First-principles data

Within DFT-HSE06, neutral interstitial fluorine in As5In7Sb2 (#8) (42-atom host supercell, chemical potentials taken from the elemental phases) (remark: doubtful: it includes the strain energy of another functional's geometry) is found to have an E_form of -2.1 eV. Within OFR2, a neutral tungsten vacancy defect in TaW2 (#139) (in the tungsten-rich limit, using a cell of 27 atoms) (remark: doubtful: it includes the strain energy of another functional's geometry) is found to have an E_form of 4.1 eV. Within optB88-vdW, neutral platinum on the germanium site (4-fold site) in Ca2Cu4Ge3Pt (#115) (30-atom host supercell, chemical potentials taken from the elemental phases) (remark: doubtful: it includes the strain energy of another functional's geometry) is found to have an E_form of -0.4 eV. Within DFT-PBEsol, a neutral rubidium vacancy defect in AsPbRb (#186) (24-atom host supercell, chemical potentials taken from the elemental phases) is found to have an E_form of 1.8 eV.